First-principles data

InGaAlP₃ (space group #8), (010) slab, t_film = 3.9 Å by SevenNet-0+D3(BJ) (machine-learned potential) => γ_surf 0.81 J/m²
W₃Ge₂Si₄ (space group #12), (010) slab, t_film = 9.2 Å by DFT-r2SCAN => electronic DOS in a window of about ±0.2 eV centered on the Fermi energy 0.464 states/eV per atom